We ran r2SCAN on interstitial F segregated to the B20 CoSi(001)/TiN(111) interface with Ti termination of the TiN (interfacial solute density of one atom per 1.15 nm², 6:15 surface cells in coincidence at 0°, TiN side strained by 1.5% and -2.4%) (remark: not checked against measurements; an idealized interface, with no sites tried inside the TiN; may not be fully relaxed; the host has moments that may be an artifact; the interface was relaxed in a higher electronic state) and found that its segregation energy for the energetically preferred site, interstitial solute in bulk CoSi as reference (negative = stable segregation) is -4.84 eV.
We ran r2SCAN on interstitial N at the coincidence interface of B20 CoSi(001) with Ru(0001) (site: most stable interstitial, area per solute: 0.96 nm², matched surface cells: 5:15, rotation: 11.6°, Ru strain: 2.5% and -1.4%) (remark: not checked against measurements; an idealized interface, with no sites tried inside the Ru; the host has moments that may be an artifact; the interface was relaxed in a higher electronic state) and found that its solute segregation energy from a bulk interstitial position in CoSi (negative for binding) is -2.02 eV.
We ran RPBE on interstitial N at the coincidence interface of B20 CoSi(001) with bcc Ta(110) (one solute atom per 1.15 nm², with Ta strained 2.7% and -3.2% to fit a 6:15 surface-cell match at 1° rotation) (remark: not checked against measurements; an idealized interface, with no sites tried inside the Ta; the interface was relaxed in a higher electronic state) and found that its segregation energy for the energetically preferred site, interstitial solute in bulk CoSi as reference (negative = stable segregation) is -4.91 eV.
When interstitial O at the coincidence interface of B20 CoSi(001) with two sheets of graphene (one solute atom per 0.77 nm², matched at 4:15 surface cells, rotated by 15°, graphene strained by 0.8% and -3%) is calculated with r2SCAN+rVV10 (remark: not checked against measurements; an idealized interface, with no sites tried inside the graphene; may not be fully relaxed; the host has moments that may be an artifact; the interface was relaxed in a higher electronic state), the segregation energy for the energetically preferred site, interstitial solute in bulk CoSi as reference (negative = stable segregation) is -3.77 eV.
When interstitial F at the coincidence interface of B20 CoSi(001) with Ta-terminated WC-type TaN(0001) (interfacial solute density of one atom per 1.54 nm², 8:21 surface cells in coincidence at 0°, TaN side strained by -0.5% and -1.5%) is calculated with r2SCAN (remark: not checked against measurements; an idealized interface, with no sites tried inside the TaN; may not be fully relaxed; the host has moments that may be an artifact; the interface was relaxed in a higher electronic state), the segregation energy for the energetically preferred site, interstitial solute in bulk CoSi as reference (negative = stable segregation) is -4.18 eV.
We ran r2SCAN on interstitial B at the coincidence interface of B20 CoSi(001) with O-terminated α-quartz SiO2(0001) (interfacial solute density of one atom per 1.54 nm², 8:7 surface cells in coincidence at 0°, SiO2 side strained by 2.9% and 1.8%) (remark: not checked against measurements; an idealized interface, with no sites tried inside the SiO2; the partner has distorted; the host has moments that may be an artifact; the interface was relaxed in a higher electronic state) and found that its segregation energy for the energetically preferred site, interstitial solute in bulk CoSi as reference (negative = stable segregation) is -3.30 eV.
We ran r2SCAN on interstitial O at the coincidence interface of B20 CoSi(001) with Ti(0001) (most stable interstitial site, one solute atom per 1.15 nm², matched at 6:15 surface cells, rotated by 0°, Ti strained by 3.4% and -0.5%) (remark: not checked against measurements; an idealized interface, with no sites tried inside the Ti; the partner has distorted; may not be fully relaxed; the host has moments that may be an artifact; the interface was relaxed in a higher electronic state) and found that its solute segregation energy from a bulk interstitial position in CoSi (negative for binding) is -6.01 eV.